Calculated properties

Cd$_{6}$SSe$_{2}$Te$_{3}$ in C222, antimony at the selenium position (Sb$_{Se}$), 1 of 4 replaced by r²SCAN => lattice constant a 6.289 Å, lattice constant b 19.37 Å, lattice constant c 6.245 Å, mean distance from the doped site to its 4 nearest neighbours 2.791 Å, change in volume per atom 1.303 %
BaCdOS in P6$_{3}$mc, (11$\bar{2}$0)-oriented surface, slab thickness = 4.2 Å by HSE => ionization potential 5.2 eV
Sr$_{2}$YSbO$_{6}$ in R$\bar{3}$, (11$\bar{2}$0)-oriented surface, slab thickness = 11.7 Å by HSE => electron affinity 2.5 eV
NiAl$_{6}$ in R$\bar{3}$, (10$\bar{1}$1)-oriented surface, slab thickness = 13.8 Å by r²SCAN => density of states within about 0.2 eV of the Fermi level 0.362 states/eV per atom
BaCoS$_{2}$O$_{8}$ in C2/m by r²SCAN => largest spin moment on one atom 2.664 μB
Ag2GeS2Te in Cmc21 by HSE => calculated band gap 1.5 eV
HgGeS, (11$\bar{2}$0)-oriented film, about 9 Å thick, with lead in place of the outermost germanium by LDA => ionization potential 4.4 eV
AuAl in Pnma, zinc at the aluminum position (Zn$_{Al}$), x_Zn = 25% by r2SCAN+SOC => density of states within about 0.4 eV of the Fermi level 0.211 states/eV per atom
Ca2MgPAs in Cmc21 by HSE => calculated band gap 2.0 eV
Ir$_{2}$PtNiAl$_{4}$ in P4mm, (110)-oriented surface, slab thickness = 8.3 Å by HSE (remark: doubtful: it includes the strain energy of another functional's geometry) => surface energy 1.9 J/m²
ordered In$_{0.625}$Al$_{0.375}$As in P222, neutral aluminum antisite on the indium site (Al$_{In}$) (site 4 of 4), 32-atom host supercell, chemical potentials taken from the elemental phases by PBEsol+D3 (remark: doubtful: it includes the strain energy of another functional's geometry) => formation energy -0.3 eV
AgBi$_{2}$SbTe$_{4}$ in I4/mmm by GGA-PBEsol => formation energy -0.1 eV per atom
VCr3 in Cmcm by GGA-PBEsol => density of states within about 0.2 eV of the Fermi level 0.547 states/eV per atom, shear modulus (Hill average) 109.8 GPa, Young's modulus (Hill average) 289.0 GPa, Poisson's ratio (Hill average) 0.316, longitudinal speed of sound in a polycrystal 7.392 km/s, transverse speed of sound in a polycrystal 3.837 km/s
Be2Zr in P6/mmm, (11-20) surface, 9.5 Å film by HISS => work function 4.0 eV
ScHfRh$_{6}$ in P4/mmm by PET-OMat-S (machine-learned potential) => volume 15 Å³ per atom
TlCdF$_{2}$Cl in P4mm by evGW0@r2SCAN => calculated widest gap near the Fermi level 5.117 eV, calculated gap between filled and empty levels 5.117 eV
ordered In$_{0.5}$Ga$_{0.5}$P in P$\bar{4}$m2, tellurium at the phosphorus position (Te$_{P}$) (next to 4 In), 1 of 12 replaced by OFR2 => calculated widest gap near the Fermi level 0.787 eV, calculated gap between filled and empty levels 0.000 eV [observed: undoped In0.5Ga0.5P (alloy, F-43m): band gap = 1.9 eV (298 K, direct, random alloy (disordered Ga/In))]
Mg$_{2}$Nb$_{2}$O$_{7}$ in C2/m by GGA-PBEsol => lowest optical phonon at the zone centre (negative if imaginary) 35.47 cm⁻¹
GaAl$_{2}$In$_{3}$P$_{3}$Sb$_{3}$ in Pmm2 by LAK (remark: doubtful: it includes the strain energy of another functional's geometry) => energy of mixing from GaAl5P3Sb3 and GaIn5P3Sb3 in the Pmm2 structure 13.41 meV/atom
ordered Hg$_{0.75}$Zn$_{0.25}$Se$_{0.5}$Te$_{0.5}$ in Pm by HSE => calculated gap between filled and empty levels 0.015 eV
Sc$_{3}$Ni$_{2}$Ga in P4/mmm, (110)-oriented surface, slab thickness = 4.5 Å by HSE => calculated band gap 0.0 eV
CsYMnBr6 in P312, (11-20) surface, 3.5 Å film by r2SCAN+rVV10 => surface energy 0.2 J/m²
TlHfS$_{2}$F in P2$_{1}$/m, neutral hafnium monovacancy (V$_{Hf}$), 30-atom host supercell, chemical potentials taken from the elemental phases by vdW-DF3-opt2 (remark: doubtful: it includes the strain energy of another functional's geometry) => formation energy 9.6 eV
ScGeBiTe$_{4}$ in R3m, freestanding sheet, thickness 1 layer by HSE => calculated band gap 1.3 eV
Ca$_{2}$LaRh in Cmcm, (110)-oriented surface, slab thickness = 11.2 Å by HSE => density of states within about 0.2 eV of the Fermi level 0.581 states/eV per atom
Co$_{2}$Pd$_{3}$ in R$\bar{3}$m by GGA-PBEsol => volume 13 Å³ per atom
Ca8As5Se in I-4, neutral C interstitial, 28-atom cell by r²SCAN => largest shift of a host atom 0.443 Å
ordered Hf$_{0.25}$Zr$_{0.75}$As$_{0.125}$P$_{0.875}$ in Fmm2, closely spaced impurity pair by MACE-MPA-0 (machine-learned potential) => interaction energy of the pair (negative for attraction) -0.063 eV
SrAg$_{2}$GaGe in I4mm by MACE-MPA-0 (machine-learned potential) => lowest optical phonon at the zone centre (negative if imaginary) 53.01 cm⁻¹
ordered Rb$_{0.5}$K$_{0.5}$PbI$_{3}$ in R3, sulfur at the iodine position (S$_{I}$) (site 1 of 2), 1 of 18 replaced by r²SCAN => substitution energy 2.0 eV
ordered Sr$_{0.5}$Ca$_{0.5}$CuF$_{4}$ in I$\bar{4}$, neutral lithium interstitial defect (Li$_{i}$), 24-atom host supercell by r2SCAN+D3(BJ) => net spin moment of the cell 3 μB, largest spin moment on one atom 0.673 μB
Ba$_{2}$SrCl$_{6}$ in P$\bar{6}$2m, sulfur at the chlorine position (S$_{Cl}$) (12-fold site), 1 of 36 replaced by DD-RSH-CAM => calculated gap between filled and empty levels 3.876 eV, net spin moment of the cell 1 μB